Calculated properties

When V_O defect in a stack of a-SiO2 sandwiched between TaN(001) electrodes, with added O at an areal density of 4.0 nm⁻² (site in the amorphous SiO2 film with 2 Si bonds, 3.9 Å from the electrode's outermost plane at interface 2, 8.0×10¹³ cm⁻²) is calculated with HSE06 (remark: one site in one model; in the electrode's N vacancy, the O ends in a void beside the site; not checked against measurements), the O scavenging energy, site to electrode interstitial (negative if favorable) is 3.67 eV and the scavenging energy for moving this site's O into an existing N vacancy in the electrode (negative = favourable) is 3.34 eV.